compound, case, functional, remark, result
Al(CH3CH(CH2)CH3)2(EtCp) adsorbed on Al-terminated Ni2Al3(10-11), -, rev-vdW-DF2, "an adsorbate's ring lies on the surface, and has nearly left its metal", shortest bond from adsorbate Al to surface Al 2.69 Å; shortest bond from adsorbate C to surface Al 2.07 Å; longest Al-C bond length within the adsorbate 2.35 Å; longest C-C bond length within the adsorbate 1.57 Å
Al(CH₃)₂Cl surface species on the mixed Al–Sc termination of Al₃Sc(111) with cyclopentadienyl (Cp) preadsorbed at an areal density of 3.0 nm⁻², simulation cell of 2.03 nm² in the surface plane, rev-vdW-DF2, the surface itself rearranges; may include a further rebuilding of the surface, shortest bond from adsorbate Al to surface Al 2.94 Å; shortest bond from adsorbate Al to surface Sc 3.20 Å; shortest bond from adsorbate Cl to surface Sc 2.61 Å; longest Al-C bond length within the adsorbate 1.99 Å; Al-Cl bond length within the adsorbate 2.32 Å
AlH₂F on the Al-terminated (100) surface of NiAl, -, rev-vdW-DF2, -, shortest bond from adsorbate Al to surface Al 2.75 Å; shortest bond from adsorbate H to surface Al 1.70 Å; Al-F bond length within the adsorbate 1.67 Å; Al-H bond length within the adsorbate 1.81 Å